Simulation summary

HSE06 on r2SCAN geometries gives an O atom (bonded to 4 In; 3.08 Å from the defect) at interstitial H (charge -1; as a hydroxyl; nearest metals In at 2.4 Å, In at 2.5 Å, In at 2.7 Å, In at 2.9 Å and Ga at 3.2 Å) in amorphous In-Ga-Zn-O (In:Ga:Zn = 10:1:1) (remark: such values missed their lab check; a learned potential made the glass; it may ionize in a larger cell; metals trap two of the electrons, and in HSE06 such forms are almost never as stable as charge +1; includes a lasting rearrangement of the glass; the sign means little, as η is near 1) an electric quadrupole coupling constant C_Q of the O-17 nucleus of -3.49 MHz.
harmonic transition-state theory on RPBE//rev-vdW-DF2 gives H2O2(a) → OOH(a) + H(a) on the Ni(111) facet (remark: only an estimate, as no saddle converged; a reactant or product has no intact minimum; further bonds break past the saddle) a log10 k_fwd (s⁻¹) at 200 °C of 6.1, a log10 k_fwd (s⁻¹) at 300 °C of 7.1, a log10 k_fwd (s⁻¹) at 400 °C of 7.8 and a reactive sticking coefficient at 300 °C (log10) of -8.2.
rev-vdW-DF2 predicts that the band of the symmetric Si-C stretch of CH3 bonded to Si (mixed with the symmetric Si-O stretch of O bonded to two Si; one mode per cell) at the reacting site before the step O-SiMe3* + SiH2Cl2 → O-SiH2Cl* + SiMe3Cl (earlier: SiMe3(NMe2) binds at O-H and loses NMe2 as HNMe2) on OH-terminated α-cristobalite SiO2(101) with 4.9 single Si-OH groups per nm² (cell area 1.6 nm²) has an average length of the stretching bonds of 1.871 Å.
rev-vdW-DF2//r2SCAN+rVV10 predicts that the reaction Sb(CH3)3(g) → Sb(CH3)2* + CH3* (dissociative adsorption; Sb(CH3)2 goes to the As atom and CH3 to the Ga atom) at two top atoms that face each other across a trough (bare Ga and bare As) on clean (110) face of GaAs (1.35 nm² surface cell) (remark: r2SCAN+rVV10 missed its lab check on barriers; a higher saddle may lie on the way) has an activation barrier relative to the adsorbed state of 1.34 eV, a ΔETS with reactants at infinite separation as reference of 0.43 eV and a barrier for the reverse reaction of 0.99 eV.
HSE predicts that an O vacancy near the interface of Hf0.5Zr0.5O2/SiO2 on Si(001) (2.2 Å into the amorphous SiO2 from interface 4, the lower (001) face of Si against SiO2, at a site bonded to 2 Si) (remark: one site in one model; one charge is only metastable; a nearby site is lower; a lower state of another sort isn't counted; this method missed its lab check; includes rebonding) has a mass-weighted displacement ΔQ between charge states +2 and +1 of 7.1 amu^½ Å.
DD-PBE0 on HSE06 geometries gives N on O's site next to N on O's site in monoclinic ZrO2 (P21/c) (charge +2, spin 1, on the O site with 3 Zr at a mean 2.09 Å and the O site with 3 Zr at a mean 2.09 Å, about C1 symmetry, nucleus: Zr with 6 O at 2.08 to 2.26 Å and 1 N at 2.29 Å, 3.04 Å from the atom with the most spin) (remark: the ground state is unsure) an e²qQ/h (⁹¹Zr) of -31.6 MHz and a Voronoi spin population of the atom of 0.038 electrons.
HSE gives Al at the Y position (Al_{Y}) in C-type yttrium oxide (Y site type: 6 × O at mean 2.28 Å, spin polarization 1 μB at q = +1 and 0 μB at q = 0) (remark: the carrier changes its orbital on the way; the host also self-traps holes; such barriers missed their lab check, and real ones can be far lower) a Marcus activation energy for hole capture by the defect in charge state 0 of 0.02 eV.
r²SCAN predicts that substitutional hydrogen on an oxygen site, H_O, in amorphous indium aluminum zinc oxide (In:Al:Zn = 3:1:2) (site-averaged, EF at the CBM, relative to ½O2 and ½H2) (remark: a learned potential made the glass; not checked against measurements; some of its traps are shallow in r2SCAN, and may ionise in a larger cell; at some sites another trap is over 1 eV lower) has a charged-state formation energy (q = -1) of 4.80 eV.
HSE gives an Al vacancy near the pseudomorphic Al0.5Ga0.5N/GaN(0001) interface (3.5 Å inside Al0.5Ga0.5N, measured from interface 2 with the N-polar (000-1) face of GaN, bonded to 4 N) (remark: one site in one model; this method missed its lab check) an ET,vert(-1→-2) − EV(GaN) of 2.29 eV, a structural relaxation energy after vertical charging, q = -1 to q = -2 of 0.59 eV, an ET,vert(-2→-1) − EV(GaN) of 1.14 eV, a structural relaxation energy after vertical charging, q = -2 to q = -1 of 0.56 eV and a mass-weighted displacement ΔQ between charge states -1 and -2 of 1.6 amu^½ Å.
r²SCAN gives wz-CdS (P6_3mc) with Al substituting on 6.25% of the Cd sites, 1.2×10²¹ cm⁻³ (periodic dopants (q = 0), undoped r2SCAN+rVV10 cell) (remark: not checked against measurements) a SOC-induced change in EF − E_CBM (undoped host, rigid-band approximation, same electron concentration) of -0.002 eV.
optB88-vdW//rev-vdW-DF2 predicts that the splitting of surface-bound MoO(OH)Cl2 into surface-bound MoO2Cl2 and one hydrogen adatom on the molybdenum/silicon-terminated (110) face of tetragonal MoSi2 (remark: the same calculation in rev-vdW-DF2 missed its lab check) has an activation barrier relative to the adsorbed reactant of 0.86 eV.
r²SCAN gives Mg at the Al position next to Mg at the Al position (Mg_{Al}–Mg_{Al}) in aluminum nitride (AlN) (most favourable atomic arrangement for each defect charge) (remark: not checked against measurements) a lowest principal elastic dipole moment at charge -1 and EF = Ev (positive sign: defect expands the lattice) of 1.2 eV, a middle principal elastic dipole moment at charge -1, Fermi level at VBM (sign convention: positive expands the crystal) of 19.3 eV and a maximum principal elastic dipole, charge -1, EF − E_VBM = 0 (positive for expansion) of 19.7 eV.